DFT results

- In4AlB3Sb4As4 [Imm2, No. 44]: PBE+D3(BJ) N(E) within ~0.4 eV of E_F 0.171 states/eV per atom
- WMoGe2Si2 [Cm, No. 8]: r2SCAN meta-GGA N(E) within ~0.4 eV of E_F 0.153 states/eV per atom
- TiTaSi4 [P21/m, No. 11], Bi_{Si} defect (site 2 of 4), x_Bi = 6.25%: rSCAN N(E) within ~0.4 eV of E_F 0.429 states/eV per atom
- Hf2TiMoSi8 [P2]: GGA-PBE N(E) within ~0.4 eV of E_F 0.330 states/eV per atom
- Ir2PtPd2Ni3Si4 [Pm, No. 6]: optB86b-vdW N(E) within ~0.4 eV of E_F 0.346 states/eV per atom
- L12 AlFe3 [Pm-3m, No. 221], neutral Fe_{Al} defect, 32-atom simulation cell: LAK N(E) within ~0.4 eV of E_F 0.505 states/eV per atom, electron spin polarization in an energy window around E_F -43.57 %, total magnetic moment per cell 62.71 μ_B, largest atomic spin magnetic moment 2.994 μ_B
- BeGeAs2 [R3m], Bi substituting for Ge, 1 in 7: r2SCAN meta-GGA N(E) within ~0.4 eV of E_F 0.103 states/eV per atom
- TaW2Mo2N5 [P-6m2, No. 187], substitutional vanadium on the tungsten site, substituted fraction x = 1/8: r2SCAN meta-GGA N(E) within ~0.4 eV of E_F 0.479 states/eV per atom
- B2 NiAl, Ga_{Al} defect, substituted fraction x = 1/16: optB88-vdW N(E) within ~0.4 eV of E_F 0.437 states/eV per atom
- Sn5Si4Ge [R3m, No. 160]: GGA-PBEsol (remark: doubtful) N(E) within ~0.4 eV of E_F 0.183 states/eV per atom
- RuPdZnPb [P4mm, No. 99], neutral Pd_{Zn} defect, 32-atom simulation cell: GGA-PBEsol N(E) within ~0.4 eV of E_F 0.539 states/eV per atom
- TaW2ZrSe8 [Pmm2, No. 25]: DFT-LDA N(E) within ~0.4 eV of E_F 0.498 states/eV per atom